Computed values

Ga<sub>2</sub>O<sub>3</sub> with an amorphous structure, O atom (bonded to 3 Ga; 3.68 Å from the defect) at interstitial H (charge -1; as H on metal; nearest metals Ga at 1.6 Å, Ga at 2.0 Å, Ga at 2.7 Å, Ga at 2.9 Å and Ga at 2.9 Å) / LAK on r2SCAN geometries (remark: such values missed their lab check; a learned potential made the glass; usually not the lowest form at this charge) / electric quadrupole coupling constant C_Q of the O-17 nucleus 5.73 MHz
In-Ga-Zn oxide (amorphous, 3:1:2 metal atomic ratio), O atom (bonded to 3 In and 1 Zn; 3.57 Å from the defect) at an O vacancy (charge +2; the missing O was bonded to 4 In; nearest metals In at 2.3 Å, In at 2.4 Å, In at 2.5 Å, In at 2.6 Å and Ga at 3.5 Å) / r2SCAN (remark: such values missed their lab check; a learned potential made the glass) / electric quadrupole coupling constant C_Q of the O-17 nucleus -1.78 MHz / EFG asymmetry parameter η 0.69